PBE predicts that α-quartz SiO2 has a relative total energy (C2 phase taken as zero) of -30.51 meV atom⁻¹.